[HSE] wurtzite zinc oxide (space group #186), Li_Zn-Liᵢ pair, minimum-energy configuration at every charge state (remark: not checked against measurements): P_min (q = 0), lowest principal value of the elastic dipole tensor P_ij (P > 0 for expansion) = 1.0 eV, median of the three elastic dipole tensor eigenvalues for the defect with charge 0 (positive when the crystal tends to expand) = 1.8 eV, largest principal value of the elastic dipole tensor in charge state 0 (positive for lattice expansion) = 3.1 eV
[HSE] 4H-silicon carbide (space group #186), Al_Si-Be_Si pair, minimum-energy configuration at every charge state (remark: the spin is unsure; not checked against measurements): lowest principal value of the defect elastic dipole, q = -1, Fermi energy at the valence-band maximum (expansion positive) = -2.0 eV, second-largest principal value of the elastic dipole tensor P_ij at q = -1 with the Fermi level at the valence band edge (positive sign for expansion) = 4.0 eV, largest elastic dipole eigenvalue at charge -1, Fermi energy at the valence-band maximum (positive if the lattice expands) = 12.0 eV
[HSE] α-alumina (space group #167), C_Al-Cl_O pair, minimum-energy configuration at every charge state (remark: not checked against measurements): lowest principal value of the defect elastic dipole, q = +2, Fermi energy at the valence-band maximum (expansion positive) = 6.2 eV, second-largest principal value of the elastic dipole tensor P_ij at q = +2 with the Fermi level at the valence band edge (positive sign for expansion) = 15.4 eV, largest elastic dipole eigenvalue at charge +2, Fermi energy at the valence-band maximum (positive if the lattice expands) = 47.3 eV
[HSE] diamond-cubic germanium (space group #227), Hg_Ge, minimum-energy configuration at every charge state (remark: the spin is unsure): P_min (q = 0), lowest principal value of the elastic dipole tensor P_ij (P > 0 for expansion) = 2.2 eV, median of the three elastic dipole tensor eigenvalues for the defect with charge 0 (positive when the crystal tends to expand) = 2.2 eV, largest principal value of the elastic dipole tensor in charge state 0 (positive for lattice expansion) = 10.0 eV